Simulation summary

[PET-OMAD-S (machine-learned potential)] Y4SnSiS2 in I-4m2: mean atomic volume = 23.6 Å³ per atom
[r²SCAN+D3(BJ)-ATM] In2AlNAs2 in P3m1, (11-20) face, d_slab = 7.9 Å: surface energy σ = 0.63 J m⁻²